DFT results

YMgRhSi2 (space group C2/m) by DFT (r2SCAN) => single-crystal elastic constant C44 44.3 GPa, single-crystal elastic constant C55 52.6 GPa, single-crystal elastic constant C66 77.1 GPa, single-crystal elastic constant C15 -3.0 GPa, single-crystal elastic constant C25 -4.8 GPa, single-crystal elastic constant C35 -12.5 GPa
TbCrO$_3$ (space group #62) by r2SCAN+U shifted to the HSE06 gap => refractive index extrapolated to infinite wavelength 2.10, high-frequency relative permittivity 4.43, refractive index at 589 nm 2.15, birefringence Δn at long wavelengths 0.033, optical anisotropy Δn (589 nm) 0.037, Abbe value 37